{"compound": "InGaZnO4", "space_group": "P2/m", "system": "Hf on In's site next to a vacancy of O, with its cations ordered, on the In site with 6 O neighbours at a mean 2.19 Å and the O site with 1 Ga + 3 In neighbours at a mean 2.15 Å, net spin 0 μB at charge +3 and 1 μB at charge +2", "method": "HSE06", "remark": "one charge is never the lowest (negative U); the pair isn't bound at some charges", "(+3/+2) triple donor level above the valence band [eV]": 2.72, "(+3/+2) triple donor level below the conduction band [eV]": 0.30}
{"compound": "alpha-Al2O3", "space_group": "R-3c", "system": "interstitial Au, net spin 0 μB at charge +1 and 1 μB at charge 0, in a metastable form at charge 0", "method": "r2SCAN", "remark": "one charge is never the lowest (negative U); it has rearranged away from the named sites; this method missed its lab check", "(+1/0) donor level above the valence band [eV]": 6.30, "(+1/0) donor level below the conduction band [eV]": 0.85}
{"compound": "monoclinic ZrO2", "system": "Tc dopant on a Zr site (TcZr), energetically preferred configuration in each charge state", "method": "HSE06", "remark": "not checked against measurements", "(0/-1) acceptor level above the valence band [eV]": 3.91, "linear pressure coefficient of ε(0/-1) − E_VBM [meV/GPa]": 12, "d(EC − ET)/dp, 0/-1 level [meV/GPa]": -15}
{"compound": "beta-Si3N4", "system": "Cr dopant on a Si site (CrSi), energetically preferred configuration in each charge state", "method": "r2SCAN", "remark": "not checked against measurements", "(0/-1) acceptor level above the valence band [eV]": 2.28, "linear pressure coefficient of ε(0/-1) − E_VBM [meV/GPa]": 17, "d(EC − ET)/dp, 0/-1 level [meV/GPa]": -3}
{"compound": "monoclinic HfO2", "system": "Au interstitial defect (Au(i)), overall spin moment 1 μB when the defect charge is +2, 0 μB when it is +1", "method": "r2SCAN", "remark": "one charge is never the lowest (negative U); this method missed its lab check", "(+2/+1) double donor level above the valence band [eV]": 1.40, "(+2/+1) double donor level below the conduction band [eV]": 3.18}
{"compound": "Ge-for-Sn substitution in suspended single-layer SnS with puckered (phosphorene-like) structure", "method": "HSE06", "remark": "one charge is never the lowest in HSE06 (negative U); an unsure charge correction; such values missed their lab check", "(+2/+1) double donor level above the valence band [eV]": 0.28, "(+2/+1) double donor level below the conduction band [eV]": 1.95, "absolute (+2/+1) transition level (vacuum level = 0) [eV]": -4.93}
{"compound": "Sn interstitial inside the layer of free-standing monolayer 1T-SnS2", "method": "r²SCAN+rVV10", "remark": "the same atoms are lower as another defect; such values missed their lab check", "(+2/+1) double donor level above the valence band [eV]": 0.86, "(+2/+1) double donor level below the conduction band [eV]": 1.09, "absolute (+2/+1) transition level (vacuum level = 0) [eV]": -6.25, "(+1/0) donor level above the valence band [eV]": 1.35, "(+1/0) donor level below the conduction band [eV]": 0.61, "absolute (+1/0) transition level (vacuum level = 0) [eV]": -5.77}
{"compound": "MgAl2O4 spinel", "system": "Be dopant on an Al site (BeAl)", "method": "DD-RSH-CAM", "remark": "a lower state may be missing; the host's gap may be too wide; this method missed its lab check", "(+1/0) donor level above the valence band [eV]": 2.65, "(+1/0) donor level below the conduction band [eV]": 6.59, "(0/-1) acceptor level above the valence band [eV]": 3.12, "(0/-1) acceptor level below the conduction band [eV]": 6.12}
{"compound": "ordered Hf0.5Zr0.5O2", "space_group": "Pc", "system": "Co dopant on a Hf site (CoHf), overall spin moment 4 μB when the defect charge is -1, 3 μB when it is -2", "method": "r2SCAN", "remark": "this method missed its lab check", "(-1/-2) double acceptor level above the valence band [eV]": 1.61, "(-1/-2) double acceptor level below the conduction band [eV]": 2.85}
{"compound": "an extra Ru atom in amorphous AlN", "system": "mean over cells' lowest sites", "method": "HSE06 on r²SCAN geometries", "remark": "not checked against measurements; a learned potential made the glass; charge or spin leaves the guest in some cells", "(+4/+3) transition level above the valence band [eV]": 0.12, "(+3/+2) triple donor level above the valence band [eV]": 0.49}
{"compound": "alpha-quartz SiO2", "space_group": "P3_221", "system": "Cu dopant on a Si site (CuSi)", "method": "HSE06", "remark": "less sure for a partly filled d or f shell; the host's gap may be too narrow; this method missed its lab check", "(0/-1) acceptor level above the valence band [eV]": 1.92, "(0/-1) acceptor level below the conduction band [eV]": 5.90, "(-1/-2) double acceptor level above the valence band [eV]": 4.30, "(-1/-2) double acceptor level below the conduction band [eV]": 3.52}
{"compound": "CO-on-Se defect in unsupported monolayer InSe", "method": "dielectric-dependent range-separated hybrid r²SCAN", "remark": "the defect holds the carrier little better than the perfect sheet does; a charge is only barely stable; such values missed their lab check", "(+2/+1) double donor level above the valence band [eV]": 0.29, "(+2/+1) double donor level below the conduction band [eV]": 2.88, "absolute (+2/+1) transition level (vacuum level = 0) [eV]": -6.65}
{"compound": "Ti_Te defect in a free-standing 2H-MoTe2 monolayer", "method": "HSE06", "remark": "such values missed their lab check", "(+1/0) donor level above the valence band [eV]": 0.11, "(+1/0) donor level below the conduction band [eV]": 1.46, "absolute (+1/0) transition level (vacuum level = 0) [eV]": -5.10}
{"compound": "substitutional Ag on the Pt site in freestanding 1T-PtSe2 monolayer", "method": "r²SCAN+rVV10", "remark": "depends on the cell's size; such values missed their lab check", "(-1/-2) double acceptor level above the valence band [eV]": 2.11, "(-1/-2) double acceptor level below the conduction band [eV]": -0.53, "absolute (-1/-2) transition level (vacuum level = 0) [eV]": -3.84}
{"compound": "extra Al atom in phosphosilicate glass with one P to eight Si", "system": "averaged over the lowest-energy site in each cell", "method": "PBEsol on r²SCAN geometries", "remark": "not checked against measurements; the glass is a bond-switching model; charge or spin leaves the guest in some cells", "(+1/0) donor level above the valence band [eV]": 3.08}
{"compound": "Si2CN4", "space_group": "Aea2", "system": "In dopant on a Si site (InSi)", "method": "HSE06", "remark": "the host's gap may be too narrow; not checked against measurements", "(0/-1) acceptor level above the valence band [eV]": 0.67, "(0/-1) acceptor level below the conduction band [eV]": 5.14}
{"compound": "Si", "system": "As-As pair (AsSi–AsSi), energetically preferred configuration in each charge state", "method": "HSEsol", "remark": "the pair may not be bound", "(+2/+1) double donor level above the valence band [eV]": 0.51, "linear pressure coefficient of ε(+2/+1) − E_VBM [meV/GPa]": 2, "d(EC − ET)/dp, +2/+1 level [meV/GPa]": -19}
{"compound": "Pb2ZrTiO6", "space_group": "R3m", "system": "Al dopant on a Ti site (AlTi)", "method": "HSE06", "remark": "a lower state may be missing; the host's gap is unsure; not checked against measurements", "(+1/-1) transition level above the valence band [eV]": 0.22, "(+1/-1) transition level below the conduction band [eV]": 3.70}
{"compound": "sinoite (Si2ON2)", "system": "Ru dopant on a Si site (RuSi)", "method": "HSE06", "remark": "less sure for a partly filled d or f shell; the host's gap may be too narrow", "(+1/0) donor level above the valence band [eV]": 1.46, "(+1/0) donor level below the conduction band [eV]": 5.14, "(0/-1) acceptor level above the valence band [eV]": 3.58, "(0/-1) acceptor level below the conduction band [eV]": 3.01}
{"compound": "β-Ga2O3", "system": "N interstitial defect (N(i)), total magnetic moment 1 μB for q = 0 and 0 μB for q = -1, metastable configuration at q = 0", "method": "HISS", "remark": "this method missed its lab check", "(0/-1) acceptor level above the valence band [eV]": 3.19, "(0/-1) acceptor level below the conduction band [eV]": 2.20}
{"compound": "Cl-for-Se substitution in suspended single-layer SnSe with puckered (phosphorene-like) structure", "method": "r²SCAN+rVV10", "remark": "depends on the cell's size; the same atoms are lower as another defect; one charge is never the lowest in HSE06 (negative U); such values missed their lab check", "(0/-1) acceptor level above the valence band [eV]": 0.96, "(0/-1) acceptor level below the conduction band [eV]": 0.43, "absolute (0/-1) transition level (vacuum level = 0) [eV]": -3.70}
{"compound": "single In interstitial in borosilicate glass containing four B per 15 Si atoms", "system": "averaged over the lowest-energy site in each cell", "method": "PBEsol on r²SCAN geometries", "remark": "not checked against measurements; the glass is a bond-switching model; inside a band", "(+3/+1) transition level above the valence band [eV]": -0.52}
{"compound": "CuAu-I ordered In0.5Ga0.5As", "system": "Si-vacancy pair (SiIn–VGa), ordered alloy, ground-state structure in each charge state", "method": "HSE06", "remark": "not checked against measurements", "(0/-1) acceptor level above the valence band [eV]": 0.12, "linear pressure coefficient of ε(0/-1) − E_VBM [meV/GPa]": -36, "d(EC − ET)/dp, 0/-1 level [meV/GPa]": 140}
{"compound": "extra Na atom in OSG (SiCOH) with a methyl group on every Si", "system": "averaged over the lowest-energy site in each cell", "method": "r2SCAN", "remark": "not checked against measurements; the glass is a bond-switching model", "(+1/0) donor level above the valence band [eV]": 5.12}
{"compound": "GaN", "system": "Pd interstitial defect (Pd(i))", "method": "HSE06", "remark": "a lower state may be missing; less sure for a partly filled d or f shell; the host's gap may be too narrow; this method missed its lab check", "(+2/+1) double donor level above the valence band [eV]": 0.80, "(+2/+1) double donor level below the conduction band [eV]": 2.41, "(+1/0) donor level above the valence band [eV]": 1.09, "(+1/0) donor level below the conduction band [eV]": 2.12}
{"compound": "AlN", "system": "Ar interstitial defect (Ar(i))", "method": "G0W0@r²SCAN + r²SCAN relaxation energies", "remark": "the carriers may be the host's own; a lower state may be missing; not converged with the cell's size; the host's gap may be too narrow; not checked against measurements", "(+1/0) donor level above the valence band [eV]": 1.81}
{"compound": "one N atom replacing one O atom in amorphous In-Ga oxide (In:Ga atomic ratio 2:1)", "system": "3-fold O site, pre-defect distances 1.92/1.94 Å to Ga and 2.06 Å to In", "method": "r2SCAN", "remark": "a learned potential made the glass; not checked against measurements, and a related check on crystals missed; one site in one model; in a larger cell the conduction band may take its electrons", "(+1/-1) transition level above the valence band [eV]": 1.54}
{"compound": "hexagonal La2O3", "space_group": "P-3m1", "system": "Zr dopant on a La site (ZrLa)", "method": "r²SCAN with HSE06 band edges", "remark": "a charge may not be stable; less sure for a partly filled d or f shell; r2SCAN misplaces the host's 4f levels; a lower state may be missing; the host's gap may be too narrow; this method missed its lab check", "(+1/-1) transition level above the valence band [eV]": 4.71, "(+1/-1) transition level below the conduction band [eV]": 0.57}
{"compound": "zinc-blende AlAs", "space_group": "F-43m", "system": "interstitial Pd", "method": "G0W0@r²SCAN + r²SCAN relaxation energies", "remark": "a lower state may be missing; less sure for a partly filled d or f shell; not converged with the cell's size; not checked against measurements", "(+1/0) donor level above the valence band [eV]": 0.26}
{"compound": "an extra Cu atom in organosilicate glass (SiCOH) with CH2 as a quarter of its bridges", "system": "mean over cells' lowest sites", "method": "DD-PBE0 on r²SCAN geometries", "remark": "not checked against measurements; the glass is a bond-switching model", "(+1/-1) transition level above the valence band [eV]": 5.34}
{"compound": "substitutional Ta on the Zr site in freestanding 1T-ZrSe2 monolayer", "method": "rev-vdW-DF2", "remark": "such values missed their lab check", "(+1/0) donor level above the valence band [eV]": 0.26, "(+1/0) donor level below the conduction band [eV]": 0.20, "absolute (+1/0) transition level (vacuum level = 0) [eV]": -5.50}
{"compound": "Mn on W's site beside a vacancy of Se in free-standing monolayer 2H-WSe2", "method": "dielectric-dependent range-separated hybrid r²SCAN", "remark": "such values missed their lab check", "(-1/-2) double acceptor level above the valence band [eV]": 2.58, "(-1/-2) double acceptor level below the conduction band [eV]": 0.00, "absolute (-1/-2) transition level (vacuum level = 0) [eV]": -3.19}